Compound, Symmetry, System, Functional, Remark, Result, lab value
RbVF3, Pm-3m, -, PBE, -, Debye temperature (elastic) 383.8 K, -
Li2PdIn, F-43m, -, PBE, -, density of electronic states g(E) within roughly 0.2 eV on either side of the Fermi level 0.369 states/eV per atom; avg. Fermi velocity vF 8.887 10⁵ m/s, -
gamma′-Ni3Al, Pm-3m, -, PBE, -, E_f -0.44 eV atom⁻¹, formation enthalpy = -37.6 kcal/mol (Cu3Au type)
ordered Ge2.5Sn0.5N4, No. 6, -1% (100) biaxial strain, PBE, -, strain energy per atom 2.288 meV/atom; average in-plane stress (σxx + σyy)/2 (tensile > 0) -2.731 GPa, -
BaFBr, No. 129, at the lattice parameters of BaFCl, PBEsol, without LO-TO splitting, highest Γ-point phonon frequency 288 cm^-1, -
osbornite (TiN), -, -, PBE, -, mass per unit volume 5.362 g cm⁻³; average distance from each atom to its closest neighbor 2.124 Å; lattice constant a 4.248 Å; mean distance d_avg of the 6 nearest atoms from the Ti site 2.124 Å, "density = 5.4 g/cm³ (cubic (fcc)), a = 4.23 Å"
Au4Ag2PtNi, No. 123, -, r²SCAN, doubtful: it includes the strain energy of another functional's geometry, E_f 0.05 eV atom⁻¹, -
PbGeSe3, P3m1, -1.5% biaxial strain in the (0001) plane, r2SCAN+rVV10, doubtful: it relaxed to a cell whose proportions differ from the given one's by over 8%, density of electronic states g(E) within roughly 0.2 eV on either side of the Fermi level 0.258 states/eV per atom; strain energy per atom 2.757 meV/atom; average in-plane stress (σxx + σyy)/2 (tensile > 0) -1.208 GPa, -
LuYO3, P3m1, -, MACE-MPA-0+D3(BJ) (machine-learned potential), without LO-TO splitting, highest Γ-point phonon frequency 504 cm^-1, -
Zr3VC2N2, R3m, -, r²SCAN, -, density of electronic states g(E) within roughly 0.2 eV on either side of the Fermi level 0.344 states/eV per atom, -
BiCo4Zr4Sb3, No. 215, -, PBE, doubtful, ε(0) 28.6, -
La2TaAsO8, Cm, "-3% biaxial strain in the (001) plane, other dimensions held", PBEsol, -, average in-plane stress (σxx + σyy)/2 (tensile > 0) -10.03 GPa, -